First-principles data

PBE gives a Ti-on-Zr substitution in HfZrO4 (No. 115) (1-in-4 replacement) an average distance from the dopant site to its 4 nearest neighbors of 1.892 Å.